Calculations on tetragonal Rb$_2$ZnGeTe$_4$ in I$\bar{4}$2m with PET-OMAD-S (machine-learned potential) yield an elastic constant C44 of 9.33 GPa, a Poisson's ratio (Hill average) of 0.258, a longitudinal speed of sound in a polycrystal of 2.586 km/s, a transverse speed of sound in a polycrystal of 1.476 km/s and an elastic Debye temperature of 152.5 K.